Calculations on the gas-phase dissociation Cu(acac)(PH3) → Cu(acac) + PH3 (acac: acetylacetonato) with PBE0-D3(BJ)//ωB97X-D3(BJ) (remark: not checked against measurements) yield a bond dissociation energy D_0 of 1.43 eV.

With CCSD(T)//ωB97X-D3(BJ), we obtain for the gas-phase dissociation InMe2(NMe2) → InMe2 + NMe2 (remark: not checked against measurements) a bond dissociation energy D_0 of 2.80 eV.

Calculations on the gas-phase dissociation RuEt(CO) → RuEt + CO with B2GP-PLYP-D3(BJ)//ωB97X-D3(BJ) (remark: not checked against measurements; a species has a lower, rearranged form) yield a bond dissociation energy D_0 of 2.59 eV.

Calculations on the gas-phase dissociation Ru(PhEt)(C4H6) → Ru(C4H6) + PhEt (PhEt: ethylbenzene, ligand: butadiene) with ωB97M-V//ωB97X-D3(BJ) (remark: not checked against measurements) yield a bond dissociation energy D_0 of 3.07 eV.

Calculations on the reaction CH2Br2(g) → CH2Br(g) + Br(g) with PBE0-D3(BJ)//ωB97X-D3(BJ) (remark: not checked against measurements) yield a bond dissociation energy D_0 of 2.72 eV.

With B2GP-PLYP-D3(BJ)//ωB97X-D3(BJ), we obtain for cleavage of the SnH2–SiH3 bond in gas-phase SnH2(SiH3) (remark: not checked against measurements) a bond dissociation energy D_0 of 1.75 eV.

Calculations on the gas-phase dissociation NiCl2(cod) → NiCl(cod) + Cl (cod: 1,5-cyclooctadiene) with PBE0-D3(BJ)//ωB97X-D3(BJ) (remark: not checked against measurements; the double hybrid and the other functionals disagree) yield a bond dissociation energy D_0 of 2.69 eV.

With r2SCAN-D4//ωB97X-D3(BJ), we obtain for the gas-phase dissociation Si(O)HMe → Si(O)Me + H (remark: not checked against measurements) a bond dissociation energy D_0 of 3.40 eV.

Calculations on the reaction WOBr2(g) → WBr2(g) + O(g) with ωB97M-V//ωB97X-D3(BJ) (remark: not checked against measurements; a ground state's spin is unsure) yield a bond dissociation energy D_0 of 7.57 eV.

Calculations on cleavage of the SiF2–SiH3O bond in gas-phase SiF2(OSiH3) with B2GP-PLYP-D3(BJ)//ωB97X-D3(BJ) (remark: not checked against measurements) yield a bond dissociation energy D_0 of 3.75 eV.

Calculations on the gas-phase dissociation TiO(OH)2 → TiO(OH) + OH with PBE0-D3(BJ)//ωB97X-D3(BJ) (remark: not checked against measurements) yield a bond dissociation energy D_0 of 5.14 eV.

Calculations on the gas-phase dissociation Mo(NtBu)(NMe2) → Mo(NMe2) + NtBu with ωB97M-V//ωB97X-D3(BJ) (remark: not checked against measurements) yield a bond dissociation energy D_0 of 4.60 eV.

Calculations on the reaction TaHF(g) → TaF(g) + H(g) with PBE0-D3(BJ)//ωB97X-D3(BJ) (remark: not checked against measurements; a ground state's spin is unsure) yield a bond dissociation energy D_0 of 2.92 eV.

Calculations on the gas-phase dissociation C2HCl3 → CCl2CH + Cl (parent molecule: trichloroethylene) with CCSD(T)//ωB97X-D3(BJ) (remark: not checked against measurements) yield a bond dissociation energy D_0 of 4.00 eV.

With r2SCAN-D4//ωB97X-D3(BJ), we obtain for the reaction RuO2F(g) → RuO2(g) + F(g) (remark: not checked against measurements) a bond dissociation energy D_0 of 4.70 eV.

Calculations on the reaction CrO2F2(g) → CrO2F(g) + F(g) with ωB97M-V//ωB97X-D3(BJ) (remark: not checked against measurements; unsure, as CCSD(T) disagrees; the double hybrid and the other functionals disagree) yield a bond dissociation energy D_0 of 4.06 eV.

With ωB97M-V//ωB97X-D3(BJ), we obtain for the gas-phase dissociation NiCpF → NiCp + F (remark: not checked against measurements) a bond dissociation energy D_0 of 5.11 eV.

Calculations on the gas-phase dissociation Hguan → (CH3)2CHNHC(N(CH3)2)NC(CH3)2 + H (parent molecule: N,N'-diisopropyl-N'',N''-dimethylguanidine) with PBE0-D3(BJ)//ωB97X-D3(BJ) (remark: not checked against measurements) yield a bond dissociation energy D_0 of 3.52 eV.

Calculations on the gas-phase dissociation TeH(OEt) → Te(OEt) + H with PBE0-D3(BJ)//ωB97X-D3(BJ) (remark: not checked against measurements) yield a bond dissociation energy D_0 of 2.55 eV.

Calculations on the gas-phase dissociation NbO(OMe) → Nb(OMe) + O with PBE0-D3(BJ)//ωB97X-D3(BJ) (remark: not checked against measurements) yield a bond dissociation energy D_0 of 7.26 eV.

With ωB97M-V//ωB97X-D3(BJ), we obtain for the gas-phase dissociation Hf(NMe2)3(NEtMe) → Hf(NMe2)3 + NEtMe (remark: not checked against measurements) a bond dissociation energy D_0 of 4.17 eV.

With CCSD(T)//ωB97X-D3(BJ), we obtain for the reaction W(N2)(g) → W(g) + N2(g) (remark: not checked against measurements; includes a large, rough spin-orbit shift; a ground state's spin is unsure) a bond dissociation energy D_0 of 0.55 eV.

Calculations on the gas-phase dissociation GeH2Et2 → GeH2Et + C2H5 with PBE0-D3(BJ)//ωB97X-D3(BJ) (remark: not checked against measurements) yield a bond dissociation energy D_0 of 3.07 eV.

With CCSD(T)//ωB97X-D3(BJ), we obtain for the gas-phase dissociation AlMe(NMe3) → AlMe + NMe3 (remark: not checked against measurements) a bond dissociation energy D_0 of 0.59 eV.